Computed values

## junction formed by inserting 2 atomic layers of hexagonal close-packed titanium (0001) between two (110) faces of body-centered cubic molybdenum, stack given from the bottom up, 15/14/15 in-plane cell matching, maximum strain 0.9%, parallel close-packed rows
r2SCAN meta-GGA results
remark: this method missed its lab check; an idealized interface; a layer is distorted or partly rebuilt
work of adhesion (between the Ti and the upper Mo): 4.85 J/m²

## bcc Mo(110) / Zr-terminated CuAl2-type Zr2Si(110) junction, from bottom to top, 10:3 cell coincidence, strain no more than 1.5%, close-packed rows aligned
DFT (PBEsol) results
remark: the same calculation in r2SCAN missed its lab check; an idealized interface
work of adhesion (between the lower Mo and the upper Zr2Si): 4.36 J/m²

## coincidence interface of Si-terminated NiSi2(111) with O-terminated α-quartz SiO2(0001), 7:4 coincidence cell, rotation angle 19.1°, SiO2 strained by 2.4% and 2.4%
RPBE results
remark: the same calculation in r2SCAN missed its lab check; an idealized interface; a lower structure may exist; the partner has distorted; the bare oxygen-rich face may have a lower form
work of adhesion: 4.09 J/m²
work of separation (each face keeping its interfacial atoms): 4.60 J/m²

## the fcc Al(111) / 4 atomic planes of hcp Ru(0001) / fcc Al(111) junction, listed from the bottom up, strained by up to 3%, close-packed rows parallel, the two leads aligned
RPBE results
remark: the same calculation in r2SCAN missed its lab check; an idealized interface
work of adhesion (between the Ru and the upper Al): 4.12 J/m²